Simulation summary

Q: What does DFT (r2SCAN) give for a neutral Zr-on-Pd antisite (site 2 of 5) in Sc3ZrPd12 (P4/mmm, no. 123) (32 atoms per supercell)?
A: The average outward relaxation of the first-neighbor shell around the defect is 0.021 Å and the largest displacement magnitude among host-lattice atoms is 0.062 Å.

Task: estimate the DFT (r2SCAN) result for a slab cut parallel to the (100) plane of CaAuGa (approximately 8 Å thick, indexed in the ordered unit cell, with Ba on the outermost Ca sites).
Answer: computed band gap Eg 0.00 eV